fluorinated monoclinic ZrO2(-111), with 18.0 F per nm², reaction Zr* + 4 F* + 3 CF3COOH(g) → Zr vacancy + ZrF(CF3COO)3(g) + 3 HF(g) at a top Zr atom (originally bonded to 6 F; already out on the surface, 6.4 Å from its lattice site), in a rebuilt form of the surface, 1.33 nm² cell
functional: HSE06-D3(BJ)//r2SCAN+rVV10
remark: r2SCAN+rVV10 missed its lab check on which materials etch; the surface has many rebuilt forms, and lower ones may exist; the surface is metastable, as it has a lower form
energy change of the overall reaction per etched atom: 3.10 eV

(01-12) facet of InF3, reaction In* + 3 F* + Htfac(g) → In vacancy + InF2(tfac)(g) + HF(g) (tfac = trifluoroacetylacetonate) at a top In atom (originally bonded to 6 F), 1.17 nm^2 surface supercell
functional: RPBE//r2SCAN+rVV10
remark: r2SCAN+rVV10 missed its lab check on which materials etch
energy change of the overall reaction per etched atom: 2.82 eV

(101) facet of ZnF2, reaction Zn* + 2 F* + Hhfac(g) → Zn vacancy + ZnF(hfac)(g) + HF(g) at a top Zn atom (originally bonded to 5 F), 1.32 nm^2 surface supercell
functional: r2SCAN+rVV10
remark: this method missed its lab check on which materials etch
energy change of the overall reaction per etched atom: 3.20 eV

CrF3(01-12) at its fivefold site, reaction Cr* + 3 F* + 2 Hhfac(g) → Cr vacancy + CrF(hfac)2(g) + 2 HF(g) at a top Cr atom (originally bonded to 5 F), 1.27 nm² cell
functional: RPBE//r2SCAN+rVV10
remark: r2SCAN+rVV10 missed its lab check on which materials etch; includes a rearrangement of the surface
energy change of the overall reaction per etched atom: 2.38 eV

bulk NiO (Fm-3m), etch reaction NiO(s) + 2 HCl(g) + CO(g) → NiCl2(CO)(g) + H2O(g)
functional: r2SCAN+rVV10
remark: another spin state is close in energy
energy change of the overall reaction per etched atom: 0.22 eV

6-fold site of α-AlF3(01-12), reaction Al* + 3 F* + 3 Sn(acac)2(g) → Al vacancy + Al(acac)3(g) + 3 SnF(acac)(g) at a top Al atom (originally bonded to 6 F), 1.92 nm^2 surface supercell
functional: r2SCAN+rVV10
remark: this method missed its lab check on which materials etch
energy change of the overall reaction per etched atom: 3.86 eV

(110) facet of NiF2, reaction Ni* + 2 F* + 2 HNMe2(g) → Ni vacancy + Ni(NMe2)2(g) + 2 HF(g) at a top Ni atom (originally bonded to 5 F), 1.20 nm^2 surface supercell
functional: HSE06-D3(BJ)//r2SCAN+rVV10
remark: r2SCAN+rVV10 missed its lab check on which materials etch; its electronic state is in doubt
energy change of the overall reaction per etched atom: 5.98 eV

MnCl2(s) (R-3m), etch reaction MnCl2(s) + 2 N2H4(g) → MnCl2(N2H4)2(g)
functional: r2SCAN+rVV10
energy change of the overall reaction per etched atom: -0.09 eV

β-phase ZrF4(100), reaction Zr* + 4 F* + 2 Hacnac(g) → Zr vacancy + ZrF2(acnac)2(g) + 2 HF(g) (acnac = 4-iminopent-2-en-2-olate) at a top Zr atom (originally bonded to 6 F), 1.54 nm^2 surface supercell
functional: r2SCAN+rVV10
remark: this method missed its lab check on which materials etch
energy change of the overall reaction per etched atom: 3.37 eV

GaF3(s) (R-3c), etch reaction GaF3(s) + 2 NH3(g) → GaF(NH2)2(g) + 2 HF(g)
functional: HSE06-D3(BJ)//r2SCAN+rVV10
remark: only r2SCAN+rVV10 has a lab check's verdict
energy change of the overall reaction per etched atom: 3.16 eV

fluorinated bixbyite Y2O3(111), with 3.1 F per nm², reaction Y* + 3 F* + HNMe2(g) → Y vacancy + YF2(NMe2)(g) + HF(g) at a top Y atom (originally bonded to 3 O and 3 F), 1.94 nm² cell
functional: rev-vdW-DF2//r2SCAN+rVV10
remark: r2SCAN+rVV10 missed its lab check on which materials etch
energy change of the overall reaction per etched atom: 9.20 eV

β-ZrF4(100) with one ZrF4 adunit, reaction Zr* + 4 F* + DME(g) → ZrF4(DME)(g) (DME = 1,2-dimethoxyethane) at the added Zr atom (originally bonded to 6 F), 1.54 nm^2 surface supercell
functional: HSE06-D3(BJ)//r2SCAN+rVV10
remark: not checked against measurements
energy change of the overall reaction per etched atom: 0.44 eV

(001) facet of SnF4, reaction Sn* + 4 F* + PEt3(g) → Sn vacancy + SnF4(PEt3)(g) at a top Sn atom (originally bonded to 6 F), 1.65 nm^2 surface supercell
functional: rev-vdW-DF2//r2SCAN+rVV10
remark: not checked against measurements
energy change of the overall reaction per etched atom: 1.74 eV